Simulation summary

Compound, Space group, Theory, Remark, Formation enthalpy [eV/atom]
LiAlS2, I-42d, LDA, -, -1.44
RaTiO3, Pm-3m, OFR2, -, -3.16
MgWSe4, C2/c, r2SCAN+rVV10, -, -0.55
Sc3SbGa4O12, P2, r2SCAN, -, -2.58
Cd3Te2Cl2, I2_13, HSE06, -, -0.76
SrMgGa4, P-6m2, r2SCAN+SOC, -, -0.38
CsKCd2P2, P-3m1, PBEsol, -, -0.33
Ba3Au2Cd2As4, P-3m1, WC, -, -0.82
AlTlBi2, I-42d, LDA, -, 0.11
VMoSe4, P-6m2, HSE06, doubtful: it includes the strain energy of another functional's geometry, -0.81
Ir4As4Se3S, R3, r2SCAN, -, -0.63
CsRbCd2Bi2, P4mm, r2SCAN+SOC, -, -0.43